Simulation summary

the transition state of the gas-phase reaction Si(CH3)3(OCH3) + cyclo[NHSiH2NHSiH2] → Si(CH3)3(cyclo[NSiH2NHSiH2]) + CH3OH, singlet path; second reactant: a molecular model of a silazane ring of two Si; surface modeled: silicon nitride
functional: ωB97X-D3(BJ)
H···O separation in the nascent bond: 1.33 Å
MBO of the forming H–O bond: 0.34

amorphous phase of In-Ga-Zn-O with 4:1:1 cation stoichiometry, O atom (bonded to 2 In, 1 Ga and 1 Zn at 1.98 to 2.21 Å), quenched structure 4, no defects
functional: HSE06 on r²SCAN geometries
remark: such values missed their lab check; a learned potential made the glass
¹⁷O quadrupole coupling constant (C_Q): -2.69 MHz

bare copper(100), reaction aniline → NHPh* + H* (by N-H scission), 1.01 nm² supercell
functional: optB88-vdW//r²SCAN+rVV10
remark: not checked against measurements
E(adsorbed products) − E(separated reactants): -0.55 eV

diamond cubic elemental silicon, Ti in an interstitial position (Ti$_\text{i}$), q = +2, S = 1, approx. C3v
functional: HSE06
net unpaired spin on all silicon atoms combined: 0.70 electrons
net unpaired spin on all titanium atoms combined: 1.30 electrons

hcp Ru(0001) / 6 atomic planes of O-terminated rutile RuO2(100) / hcp Ru(0001) junction, bottom-up, matched 12:5:12 in-plane cells, ≤ 3% lattice strain, aligned close-packed directions
functional: r2SCAN
remark: an idealized interface; a layer is distorted or partly rebuilt
net Bader charge of the lower Ru normalized to interface area: 3.4 e/nm²
electrons lost per unit area by the RuO$_2$ (Bader analysis, negative if gained): -6.9 e/nm²
top Ru net Bader charge per unit interface area: 3.4 e/nm²

alpha-quartz SiO2 [P3221], interstitial N, net spin 0 μB at charge +1 and 1 μB at charge 0
functional: r²SCAN + one-dimensional multiphonon theory with HSE06 coupling
remark: depends on where the coupling is taken; such values missed their lab check badly, and real capture can be far faster
σ$_p$ (direct multiphonon, 300 K, q = 0): 1.7e-15 cm²

a-InGaZnO$_4$ (cooling rate 3 K/ps), Ga atom (bonded to 4 O; 3.34 Å from the defect) at an O vacancy (charge +2; the missing O was bonded to 2 In, 1 Ga and 1 Zn; nearest metals In at 2.0 Å, Zn at 2.1 Å, Ga at 2.3 Å, In at 2.8 Å and In at 2.8 Å)
functional: r2SCAN
remark: such values missed their lab check; a learned potential made the glass; includes a lasting rearrangement of the glass
⁷¹Ga NMR quadrupolar coupling parameter C_Q: 24.3 MHz
EFG asymmetry parameter η: 0.32

amorphous MoO$_3$ with 4.1 × 10¹⁴ OH/cm² (model of Mo native oxide), reaction C3H9OSi* + H* → C3H10OSi at a full inhibitor layer of (dimethylamino)trimethylsilane (bound by SiMe3(NMe2) + H* → SiC3H9* + C2H7N; 2.7 per nm²), 1.46 nm² supercell
functional: r²SCAN+rVV10
remark: this method missed its lab check on layers' densities and losses; an approximate top, which may be no true saddle; one patch of a glass that a learned potential made
E$_a$: 1.09 eV

anatase TiO2 with 2 Te for Ti in 8 formula units, one quasi-random cell, stress-free, space group P-1, the ideal anatase cell's axes a ≤ b
functional: r²SCAN+rVV10
remark: this method missed its lab check
soft-mode frequency (E ∥ a): 284 cm^-1
soft TO mode frequency for E ∥ b: 112 cm^-1
soft TO mode frequency for E ∥ c: 89 cm^-1
soft-mode fraction of the ionic dielectric constant along a: 0.30
relative contribution of the soft mode to the lattice dielectric constant along b: 0.17
soft-mode share of the c-axis lattice permittivity: 0.11

gas-phase reaction Sb(iPr)Cl2 → SbCl2 + iPr
functional: CCSD(T)//PBE0-D3(BJ)
bond dissociation enthalpy at 298 K: 232.7 kJ mol⁻¹

AsH$_3$ on β-Si$_3$N$_4$(0001) (6.0 F/nm², 6.0 NH/nm²), associative (non-dissociative) adsorption at 0.67 nm⁻²
functional: HSE06-D3//r²SCAN+rVV10
remark: not checked against measurements
E$_{ads}$ (negative for stable adsorption): -0.37 eV

H-covered Ru(0001) at a coverage of 23.8 H atoms/nm², starting from the clean surface, reaction H(g) → H(surface), 0.76 nm² surface cell
functional: rev-vdW-DF2//r²SCAN+rVV10
remark: r2SCAN+rVV10 missed its lab check
cumulative average reaction energy up to this coverage, starting from zero: -2.68 eV

polar orthorhombic (Pca21) Hf$_{0.5}$Zr$_{0.5}$O$_2$ with Ga on 6.25% of the cation sites and compensating vacancies on 1.56% of the O sites, (111)-oriented film at 0% biaxial strain, single Hf$_{15}$Zr$_{15}$Ga$_2$O$_{63}$ special quasirandom structure, lowest unconstrained polarization-switching path found for 32 formula units
functional: r²SCAN+rVV10
remark: not checked against measurements
barrier height for polarization switching: 29.7 meV per formula unit

gas-phase reaction InH2(NiPr2) → InH + HNiPr2
functional: PBE0-D3(BJ)
remark: not checked against measurements
enthalpy of activation, ΔH‡, at T = 298 K for one step: 185.5 kJ mol⁻¹
entropy of activation at 298 K and 1 bar (one step): 7 J/(mol K)

hydroxylated (0001) surface of α-Al$_2$O$_3$ at a bridging OH coverage of 15.3 nm⁻², band of the symmetric C-H stretch of CH3 bonded to O (one mode per cell) at the reacting site after the step O-H* + Hf(MeCp)2Me(OMe) → O-Hf(MeCp)2(OMe)* + CH4, cell area 1.4 nm²
functional: PBEsol
remark: such values missed their lab check in r2SCAN+rVV10; the product may have lower forms
harmonic frequency: 2854 cm^-1

CCN* dissociation into CN* and C* on the Si-terminated NiSi$_2$(111) surface
functional: RPBE//rev-vdW-DF2
remark: not checked against measurements
surface reaction energy ΔE, each adsorbate in its own cell: 0.86 eV

splitting of the Ti–N bond of Ti(OH)$_3$-NHTi(OH)$_3$ (a molecular model of the oxidised surface of titanium nitride) on reaction with HBr in water, 3 extra explicit H2O, [preassociated etchant] = 1 M, via initial coordination of the entering group to the metal
functional: ωB97M-V/C-PCM//B3LYP-D4
remark: this method missed its lab check; the vibrations don't confirm a saddle; includes the metal's uptake of water; the metal may hold too few waters; forms with a further bridge, which can be much lower, were left out
first transition-state free energy referenced to the reactants at infinite separation (titanium–bromine bond formation, 25 °C): -51.7 kJ mol⁻¹

breakdown of CH$_3$NCH already adsorbed on N/Ti-terminated TiN(100) into CH$_3$N* and CH*
functional: harmonic transition-state theory on optB88-vdW//rev-vdW-DF2
remark: the same calculation in rev-vdW-DF2 missed its lab check on barriers
log10 of the forward rate constant in s⁻¹ at 200 °C: -4.5
log10 of the forward rate constant in s⁻¹ at 300 °C: -1.4
log10 of the forward rate constant in s⁻¹ at 400 °C: 0.7
log10(k$_{rev}$/s⁻¹) at 300 °C, per site at unit coverages: 7.5

reaction Pt(CH3)3Cp(g) + 2 SiH3Cl(g) → PtSi(s) + CpH(g) + SiCl2(g) + 3/2 C2H4(g) + 4 H2(g)
functional: CCSD(T) with measured sublimation enthalpies and rev-vdW-DF2's formation energy of the solid
reaction enthalpy ΔH at T = 298 K: -0.29 eV

free-standing HfO$_2$ slab (parent phase: polar orthorhombic Pca21, orientation: (011), cation layers: 8), bulk P along [001], 1 surface oxygen per face per 37 Å² cell replaced, each by 2 chlorine atoms
functional: one-shot HSE06 on r²SCAN+rVV10 orbitals and geometries
remark: not checked against measurements; it may have no barrier to the lower form; only metastable; the k-mesh can miss a band edge
electron affinity (EA) based on the bulk conduction band edge, on the face with positive polarisation charge: 2.53 eV
EA (bulk band edge, negative polar face): 3.92 eV

amorphous gallium-zinc oxide (5:1 Ga:Zn), O atom (of a hydroxyl; neighbours Zn at 1.98 Å (which has 5 O), Ga at 2.11 Å (5 O), Ga at 2.18 Å (5 O); H at 0.969 Å; 0.97 Å from the defect) at interstitial H (charge +1; as a hydroxyl; nearest metals Ga at 2.4 Å, Zn at 2.4 Å, Ga at 2.6 Å, Ga at 3.1 Å and Ga at 3.2 Å)
functional: HSE06 on r²SCAN geometries
remark: such values missed their lab check; a learned potential made the glass
¹⁷O quadrupole coupling constant (C_Q): -6.06 MHz
EFG asymmetry parameter η: 0.49

CoSi2 [Fm-3m], slip by [100] on (001), between atomic planes 1.37 Å apart, under 3% tensile strain along the plane's normal, counting the work against that constant stress
functional: r2SCAN
remark: not checked against measurements
γ$_{us}$ (normal relaxation only): 1821 mJ/m²
fractional slip displacement at the energy maximum, relaxed only along the plane normal: 0.28
peak restoring shear stress from the GSFE curve, normal-only relaxation: 20.17 GPa

h-BN [P63/mmc], vacancy of N next to interstitial H, at the measured lattice, charge -1, spin 1/2, about Cs symmetry, nucleus: N with 3 B at 1.45 to 1.58 Å, 1.58 Å from the atom with the most spin, mean of 2 alike
functional: HSE06
site-projected net spin of p character (PAW sphere): -0.004 electrons

one Rh atom on defect-free freestanding single-layer 1H-MoS$_2$, adsorption minimum, periodically repeated 81-atom sheet
functional: r²SCAN+rVV10
absolute HOMO level on the vacuum scale, atom side: -5.39 eV
lowest unoccupied molecular orbital (LUMO) energy with respect to the vacuum on the atom's side of the sheet: -5.04 eV